DFT results

Compound & Space group & Case & Method & Result \\
\hline
rhombohedral bismuth ferrite & - & point defect Y_{Bi}, 1/8 substitution & MS-PBEl & total spin moment per cell 0.000 Bohr magnetons; largest on-site spin moment 3.922 Bohr magnetons \\
monoclinic ordered InP0.6Sb0.4 & C2, No. 5 & - & PET-OMAD-S (machine-learned potential) & Hill-averaged shear modulus GH 24.66 GPa; Hill Young's modulus EH 64.14 GPa; Hill-averaged Poisson ratio 0.300; Vickers hardness HV from an empirical formula 3.724 GPa; polycrystalline longitudinal sound velocity 4.048 km/s; polycrystalline transverse sound velocity 2.162 km/s \\